First-principles data

Compound & Space group & Method & Calculated bandgap [eV] \\
\hline
potassium metaniobate (KNbO$_{3}$) & P4mm, #99 & r²SCAN & 2.00 \\